crystal  case  method  remark  result
the reaction IrCl* → Ir* + Cl* on Ir(111) precovered with 9.7 O per nm²  1.03 nm² cell  rev-vdW-DF2  the barrier may be too high, as the path starts above the reactants' lowest state; the saddle has no imaginary mode on a rigid slab; the layer rearranges into a higher form than its reference, and a lower one may exist; the search may have missed a lower arrangement of the layer  TS Ir···Cl distance (bond cleavage) 3.28 Å; net Bader charge of the adsorbate at the transition state 0.26 e; change in forward activation energy on including zero-point energy -0.01 eV
conversion of IrCl(CO)₃* + H* into Ir(CO)₃* + HCl* on the Si-terminated IrSi(011) slab (bulk cell with b < a < c)  -  rev-vdW-DF2  the barrier may be too low, as DFT didn't follow the whole path; a much lower path may exist  TS Ir···Cl distance (bond cleavage) 2.99 Å; Cl–H distance in the transition state, forming bond 1.53 Å; ν‡ (magnitude of the imaginary frequency, fixed slab) 248 1/cm; net Bader charge of the adsorbate at the transition state -0.42 e; change in forward activation energy on including zero-point energy -0.10 eV